Cu2UF6 [P321] | SevenNet-0 (machine-learned potential) | G$_{Hill}$ 7.35 GPa | E$_{VRH}$ 21.26 GPa | elastic modulus C$_{11}$ 64.72 GPa | elastic modulus C$_{12}$ 59.95 GPa | elastic modulus C$_{13}$ 64.46 GPa | elastic modulus C$_{33}$ 121.5 GPa